First-principles data

Q: What does r2SCAN give for a sheet of HfZrSe3Te (+0.5% biaxial strain in its plane)?
A: The calculated band gap is 0.17 eV.

Task: estimate the HSE06 result for monoclinic ordered Sc0.75Al0.25N (space group Pm, No. 6) (-2% (010) biaxial strain).
Answer: calculated band gap 2.02 eV

Q: What does HSE06 give for 4H-silicon carbide?
A: The calculated band gap is 3.19 eV.
In experiments on it, the band gap is 3.2 eV (4H, 300 K).

Task: estimate the PBE0@PBE result for rhombohedral ordered Ge1.5Si1.5N4 (space group R3, No. 146) (+2.25% (0001) biaxial strain).
Answer: calculated band gap 4.39 eV

Q: What does PBE give for cubic MoSi (space group P213, No. 198) (+1.2% (110) biaxial strain)?
A: The calculated band gap is 0.00 eV.

Task: estimate the AM05 result for trigonal ordered In0.5Al0.5As0.5Sb0.5 (space group P3m1, No. 156) (remark: doubtful: the gap is so narrow that the bands may be crossed or inverted).
Answer: calculated band gap 0.04 eV

Q: What does HSEsol give for monoclinic ordered AlAs0.5Sb0.5 (space group Cm, No. 8) (Cm atomic arrangement with 61% mixed pairs)?
A: The calculated band gap is 1.57 eV.

Q: What does r2SCAN give for hexagonal Ba3Nb2O9Sr (space group P63/mmc, No. 194) (-0.75% (0001) biaxial strain)?
A: The calculated band gap is 3.97 eV.